Simulation summary

Crystal & Space group & Theory & Result \\
\hline
CuCo$_2$(AsO$_4$)$_2$ & P-1, No. 2 & r2SCAN+U & C$_{44}$ 42.9 GPa; C$_{55}$ 35.8 GPa; C$_{66}$ 53.3 GPa; C$_{14}$ -13.6 GPa; C$_{15}$ 32.3 GPa; C$_{16}$ -2.0 GPa \\
CuIn2Ga8 & P4/mmm & r²SCAN & C$_{11}$ 87.7 GPa; C$_{12}$ 48.4 GPa; C$_{13}$ 36.8 GPa; C$_{33}$ 61.4 GPa; C$_{44}$ 6.6 GPa; C$_{66}$ 8.7 GPa \\
Ba$_2$Ti$_6$O$_{11}$N$_2$ & Cm, No. 8 & r²SCAN & C$_{11}$ 182 GPa; C$_{12}$ 111 GPa; C$_{13}$ 83.5 GPa; C$_{22}$ 309 GPa; C$_{23}$ 92.8 GPa; C$_{33}$ 278 GPa \\
C$_5$H$_4$CuN$_2$O$_4$ & P2$_1$/c, No. 14 & r2SCAN+rVV10 & C$_{11}$ 59.0 GPa; C$_{12}$ 35.0 GPa; C$_{13}$ 12.1 GPa; C$_{22}$ 53.1 GPa; C$_{23}$ 14.7 GPa; C$_{33}$ 36.1 GPa \\
KMo$_2$O$_2$Cl$_7$ & C2/c, No. 15 & r2SCAN+U+rVV10 & C$_{11}$ 25.5 GPa; C$_{12}$ 8.2 GPa; C$_{13}$ 11.2 GPa; C$_{22}$ 20.4 GPa; C$_{23}$ 12.5 GPa; C$_{33}$ 19.5 GPa \\
RbV$_5$S$_8$ (rubidium vanadium sulfide) & Cm, No. 8 & r²SCAN & C$_{11}$ 117 GPa; C$_{12}$ 34.8 GPa; C$_{13}$ 35.7 GPa; C$_{22}$ 144 GPa; C$_{23}$ 38.5 GPa; C$_{33}$ 115 GPa \\
Mg2PtSn & Cmc21 & r²SCAN & C$_{11}$ 119 GPa; C$_{12}$ 71.5 GPa; C$_{13}$ 54.3 GPa; C$_{22}$ 110 GPa; C$_{23}$ 70.9 GPa; C$_{33}$ 126 GPa \\
MgCoSi$_2$ (magnesium cobalt silicide) & Cmcm, No. 63 & r²SCAN & C$_{11}$ 239 GPa; C$_{12}$ 44.1 GPa; C$_{13}$ 151 GPa; C$_{22}$ 192 GPa; C$_{23}$ 48.4 GPa; C$_{33}$ 173 GPa \\
Mg-Ag-Zn-Ga compound Mg$_4$Ag$_2$ZnGa$_2$ & P-1, No. 2 & r²SCAN & C$_{44}$ 28.9 GPa; C$_{55}$ 27.1 GPa; C$_{66}$ 36.9 GPa; C$_{14}$ 2.4 GPa; C$_{15}$ -3.0 GPa; C$_{16}$ 7.4 GPa \\
LaRuAl$_4$Si$_2$ (lanthanum ruthenium aluminum silicide) & P4/mmm, No. 123 & r²SCAN & C$_{11}$ 178 GPa; C$_{12}$ 75.0 GPa; C$_{13}$ 63.8 GPa; C$_{33}$ 174 GPa; C$_{44}$ 63.2 GPa; C$_{66}$ 58.1 GPa \\
CaAsS$_3$ & P2$_1$/c, No. 14 & r²SCAN & C$_{44}$ 20.3 GPa; C$_{55}$ 17.1 GPa; C$_{66}$ 20.8 GPa; C$_{15}$ 1.0 GPa; C$_{25}$ -2.5 GPa; C$_{35}$ 4.3 GPa \\
Ti-Mo-Al compound Ti$_2$Mo$_6$Al & C2/m, No. 12 & r²SCAN & C$_{46}$ 8.2 GPa \\